Simulation summary

At the SevenNet-0 (machine-learned potential) level, Mn3IrN [Pm-3m] ((001) in-plane biaxial strain of +1%) shows an elastic strain energy of 0.774 meV/atom and an average in-plane stress (tensile positive) of 1.095 GPa. According to MACE-MPA-0 (machine-learned potential), Ta4WC5 [R-3m] (+0.75% biaxial strain in the (0001) plane) has an elastic strain energy of 2.305 meV/atom and an average in-plane stress (tensile positive) of 4.399 GPa. At the PET-OMat-S (machine-learned potential) level, NbWGeSi3 [Amm2] ((100) in-plane biaxial strain of +1.2%) shows an elastic strain energy of 6.238 meV/atom and an average in-plane stress (tensile positive) of 5.402 GPa. At the GFN1-xTB (tight binding) level, wurtzite indium nitride [P6_3mc] (-3.6% (11-20) biaxial strain, out-of-plane dimension fixed) shows an elastic strain energy of 27.16 meV/atom and an average in-plane stress (tensile positive) of -7.522 GPa. According to WC, AgO [P21/c] (-0.8% biaxial strain in the (001) plane) (remark: doubtful) has an elastic strain energy of 0.548 meV/atom and an average in-plane stress (tensile positive) of -0.839 GPa. At the DFT (PBEsol) level, In2GaPAs2 [Cm] (+2% biaxial strain in the (001) plane) shows an elastic strain energy of 6.400 meV/atom and an average in-plane stress (tensile positive) of 1.980 GPa. According to DFT (PBEsol), Sr3HfTi2O9 [P-3m1] ((0001) in-plane biaxial strain of +3%) has an elastic strain energy of 22.46 meV/atom and an average in-plane stress (tensile positive) of 9.597 GPa. At the DFT (PBEsol) level, Sn3Ge3Si6N16 [P1] (-0.75% biaxial strain in the (010) plane) shows an elastic strain energy of 1.745 meV/atom and an average in-plane stress (tensile positive) of -2.652 GPa.